DFT results

## orthorhombic Cu3PdLa4 (Pmm2)
r2SCAN meta-GGA results
crystal density: 7.00 g/cm3
energy above the convex hull of competing phases: 16 meV/atom
cohesive energy of the solid: 4.26 eV/atom
N(E_F): 0.83 per eV per atom

## rhombohedral Al4PdSi (R-3m)
r2SCAN meta-GGA results
crystal density: 3.84 g/cm3
energy above the convex hull of competing phases: 28 meV/atom
cohesive energy of the solid: 4.16 eV/atom
N(E_F): 0.30 per eV per atom

## NaCuZrS3 (Pnma)
r2SCAN meta-GGA results
crystal density: 3.79 g/cm3
energy above the convex hull of competing phases: -16 meV/atom
cohesive energy of the solid: 4.67 eV/atom

## AgUF6 (P42/mcm)
r2SCAN+U results
crystal density: 5.98 g/cm3
energy above the convex hull of competing phases: -55 meV/atom